Calculated properties

rev-vdW-DF2 gives the band of the O-H stretch of hydrogen-bonded OH bonded to Hf and Si (one mode per cell) at the reacting site after the step Ge-O-H* + HfCl4 → Ge-O-HfCl3* + HCl (earlier: GeCl4 binds at O-H and loses Cl as HCl, then H2O replaces the grafted group's Cl with OH, releasing HCl (three times)) on alpha-cristobalite SiO2 (101) surface carrying 4.9 × 10¹⁴ single silanols/cm² (1.6 nm² cell) (remark: the product may have lower forms) an average length of the bonds undergoing the stretching vibration of 1.002 Å.
DFT-PBEsol predicts that the band of the symmetric N-H stretch of NH2 bonded to Hf (3 modes per cell) at the reacting site before the step N-H* + N-Hf(NH2)3* → (N)2Hf(NH2)2* + NH3 (earlier: HfCl4 binds at N-H and loses Cl as HCl, then NH3 replaces the grafted group's Cl with NH2, releasing HCl (three times)) on (0001) surface of β-Si3N4 bearing 6.0 NH2 and 6.0 NH per square nanometer (1.5 nm² cell) has an average length of the bonds undergoing the stretching vibration of 1.023 Å.
r²SCAN+rVV10 predicts that the band of the symmetric Ge-H stretch of GeH3 bonded to Ge (mixed with the symmetric Ge-H stretch of GeH3 bonded to Si; one mode per cell) at the reacting site after the step Ge2H6(g) → GeH3* + GeH3* (at two bonded surface atoms (bare Si and bare Ge)) on Si(110) surface with all other sites capped by H (1.3 nm² cell) (remark: the product may have lower forms) has an average length of the bonds undergoing the stretching vibration of 1.531 Å, a bond-parallel Cartesian force constant k∥ between the two bonded atoms of 15.6 eV/Å² and a band composition (share of the assigned motion) of 76 %.
DFT-PBEsol gives the band of the symmetric Mo-C stretch of C bonded to three Mo and O (one mode per cell) at the reacting site after the step Ru(dmbd)(CO)3 → Ru(dmbd)(CO)2* + CO* (dmbd = 2,3-dimethylbutadiene) on bare Mo(110) (1.1 nm² cell) (remark: the product may have lower forms) an average length of the bonds undergoing the stretching vibration of 2.092 Å.
DFT-PBEsol predicts that the band of the Ga-O stretch of O bonded to two Ga and two Zn (one mode per cell) at the reacting site before the step O-H* + O-ZnEt* → (O)2Zn* + C2H6 (earlier: ZnEt2 binds at O-H and loses Et as C2H6) on amorphous InGaZnO4 with 6.9 OH per nm² (1.2 nm² cell) (remark: one small patch, and a learned potential made the glass) has an average length of the bonds undergoing the stretching vibration of 1.949 Å.